InPSe3S in P1
functional: r2SCAN+rVV10
mean on site force constant (In): 137 N/m
mean on site force constant (P): 306 N/m
mean on site force constant (Se): 129 N/m
mean on site force constant (S): 147 N/m

Hf₃Sc₂N₄ in P-3m1
functional: DFT (r2SCAN)
mean on site force constant (Sc): 222 N/m
mean on site force constant (Hf): 239 N/m
mean on site force constant (N): 201 N/m

Mg4CdS5 in I-4m2
functional: DFT (r2SCAN)
mean on site force constant (Mg): 112 N/m
mean on site force constant (Cd): 100 N/m
mean on site force constant (S): 126 N/m

ordered MgSe₀.₇₅S₀.₂₅ in Pmn2₁
functional: r2SCAN+rVV10
mean on site force constant (Mg): 102 N/m
mean on site force constant (Se): 114 N/m
mean on site force constant (S): 124 N/m

LaMo6S8 in R-3
functional: DFT (r2SCAN)
mean on site force constant (La): 68 N/m
mean on site force constant (Mo): 327 N/m
mean on site force constant (S): 155 N/m

Li6UO6 in R-3m
functional: DFT (r2SCAN)
mean on site force constant (Li): 84 N/m
mean on site force constant (U): 696 N/m
mean on site force constant (O): 175 N/m

VMn₂Se₆ in C2/m
functional: r2SCAN+rVV10
mean on site force constant (Mn): 163 N/m
mean on site force constant (V): 96 N/m
mean on site force constant (Se): 109 N/m

NiRb₂O₂ in I4/mmm
functional: r2SCAN+U
mean on site force constant (Rb): 38 N/m
mean on site force constant (Ni): 331 N/m
mean on site force constant (O): 178 N/m

AgHgSI in Pmma
functional: r2SCAN+rVV10
mean on site force constant (Ag): 41 N/m
mean on site force constant (Hg): 114 N/m
mean on site force constant (S): 143 N/m
mean on site force constant (I): 43 N/m

PbAlO(BO3) in Pnma
functional: DFT (r2SCAN)
mean on site force constant (Pb): 155 N/m
mean on site force constant (Al): 313 N/m
mean on site force constant (B): 621 N/m
mean on site force constant (O): 324 N/m

molysite (iron trichloride)
functional: r2SCAN+U+rVV10
mean on site force constant (Fe): 146 N/m
mean on site force constant (Cl): 87 N/m

GaMnLa₃S₇ in P6₃
functional: DFT (r2SCAN)
mean on site force constant (La): 110 N/m
mean on site force constant (Mn): 73 N/m
mean on site force constant (Ga): 190 N/m
mean on site force constant (S): 107 N/m

ScLaSe₃ in Pnma
functional: r2SCAN+rVV10
mean on site force constant (La): 85 N/m
mean on site force constant (Sc): 123 N/m
mean on site force constant (Se): 99 N/m

Ac₂TlNaTe₄ in P2/m
functional: r2SCAN+rVV10
mean on site force constant (Na): 13 N/m
mean on site force constant (Tl): 30 N/m
mean on site force constant (Ac): 94 N/m
mean on site force constant (Te): 61 N/m

MnY₃O₆ in Cmc2₁
functional: r2SCAN+U
mean on site force constant (Y): 239 N/m
mean on site force constant (Mn): 261 N/m
mean on site force constant (O): 171 N/m

hexagonal close-packed lutecium
functional: DFT (r2SCAN)
mean on site force constant (Lu): 80 N/m

BaMn2Bi2 in I4/mmm
functional: r2SCAN+rVV10
mean on site force constant (Ba): 37 N/m
mean on site force constant (Mn): 75 N/m
mean on site force constant (Bi): 94 N/m

C6H15BrN3NaO3 in P31c
functional: r2SCAN+rVV10
mean on site force constant (Na): 54 N/m
mean on site force constant (C): 788 N/m
mean on site force constant (O): 490 N/m
mean on site force constant (N): 735 N/m
mean on site force constant (H): 252 N/m
mean on site force constant (Br): 41 N/m

bismuth manganese trioxide in C2/c
functional: r2SCAN+U
mean on site force constant (Bi): 180 N/m
mean on site force constant (Mn): 290 N/m
mean on site force constant (O): 149 N/m

BiYRb₂Se₄ in P2/m
functional: r2SCAN+rVV10
mean on site force constant (Rb): 35 N/m
mean on site force constant (Y): 108 N/m
mean on site force constant (Bi): 87 N/m
mean on site force constant (Se): 78 N/m

Sn₂ZnY in P4/nmm
functional: DFT (r2SCAN)
mean on site force constant (Y): 99 N/m
mean on site force constant (Zn): 57 N/m
mean on site force constant (Sn): 86 N/m

ferrous aluminate in I4₁/amd
functional: r2SCAN+U
mean on site force constant (Fe): 189 N/m
mean on site force constant (Al): 317 N/m
mean on site force constant (O): 267 N/m

rhodium monosilicide in P2₁/c
functional: DFT (r2SCAN)
mean on site force constant (Rh): 232 N/m
mean on site force constant (Si): 174 N/m

SrSn4Se8 in R-3m
functional: r2SCAN+rVV10
mean on site force constant (Sr): 63 N/m
mean on site force constant (Sn): 113 N/m
mean on site force constant (Se): 79 N/m